Calculated properties

We ran rev-vdW-DF2 on MoOCl₄ on TiN(111) with θ(O) = 1 ML in the next N lattice positions and θ(H) = 1/3 ML on top of the O (coverage 1.08 per nm², intact) (remark: an idealized termination; a bond of the surface opens) and found that its shortest adsorbate–surface O–Ti distance is 1.97 Å.